First-principles data

Q: What does DFT (PBEsol) give for Ta2 Ti1 W4 (No. 12)?
A: The calculated band gap is 0.00 eV.

Task: estimate the vdW-DF2 result for AgI3 (R-3m) (at 1.5 GPa).
Answer: calculated band gap 0.00 eV